When Y6IrSe5 [C2/m, #12] is calculated with r2SCAN, the average Bader volume of Y is 16.0 Å³, the average Bader volume of Ir is 37.1 Å³ and the average Bader volume of Se is 32.8 Å³.

We ran r2SCAN+rVV10 on K2Y2TiS6 [C2/m] and found that its energy above hull (E_hull) is 48 meV/atom, its atomisation energy per atom is 5.05 eV per atom and its ρ is 2.92 g/cm3.

When LaZrPd2Sb2 [P-3m1] is calculated with r2SCAN, the minimum Pd–Sb interatomic distance is 2.72 Å, the minimum Zr–Pd interatomic distance is 2.91 Å and the minimum La–Sb interatomic distance is 3.29 Å.

We ran r2SCAN on TaV8W3 [P3m1, #156] and found that its ρλ along the worst axis is 20.0 ×10⁻¹⁶ Ω m².